## alpha-SnO, Fe on the Sn site (FeSn)
r²SCAN+rVV10 results
r_min(Fe–O), charge state q = 0: 1.99 angstrom
Fe dopant offset from the lattice site at q = 0: 0.61 angstrom

## cubic perovskite SrTiO3, Fe on the Ti site (FeTi)
HSE06 results
r_min(Fe–O), charge state q = -2: 2.04 angstrom
Fe dopant offset from the lattice site at q = -2: 0.00 angstrom

## Cu2O in No. 224, Fe interstitial (Fe_{i})
HSE06 results
r_min(Fe–O), charge state q = +1: 1.86 angstrom

## beta-Ga2O3 in No. 12, Fe interstitial (Fe_{i})
DD-RSH-CAM results
r_min(Fe–O), charge state q = +5: 1.89 angstrom
r_min(Fe–O), charge state q = +4: 1.90 angstrom
r_min(Fe–O), charge state q = +3: 1.86 angstrom
r_min(Fe–O), charge state q = +2: 1.80 angstrom
r_min(Fe–O), charge state q = +1: 1.81 angstrom